First-principles data

* BeZnGe<sub>2</sub>P<sub>2</sub>As<sub>2</sub> (space group P1): HSE06 Zn–neighbour distance averaged over the 4 closest atoms 2.397 angstrom
* Hg4MgZnSeTe5 (space group Cm): r²SCAN Zn–neighbour distance averaged over the 4 closest atoms 2.682 angstrom, Mg–neighbour distance averaged over the 4 closest atoms 2.733 angstrom
* ordered ZnS<sub>0.5</sub>Se<sub>0.5</sub> (space group Cm): HSE06 Zn–neighbour distance averaged over the 4 closest atoms 2.410 angstrom
* Mg5ZnS2Te4 (space group Cm): HSE06 Zn–neighbour distance averaged over the 4 closest atoms 2.560 angstrom, Mg–neighbour distance averaged over the 4 closest atoms 2.689 angstrom